rVV10 run on monoclinic AgNCO (space group P21/m, #11), Pd replacing Ag (Pd_Ag), 1 in 8 finished: net spin magnetization integrated over the cell = 1 μ_B, maximum spin magnetic moment on a single atom = 0.471 μ_B
DFT-PBEsol run on monoclinic Y2Sc5InN8 (space group C2/m, #12), neutral vacancy on the Sc sublattice (V_Sc) (site 3 of 3), 32-atom cell (remark: doubtful) finished: net spin magnetization integrated over the cell = 1.021 μ_B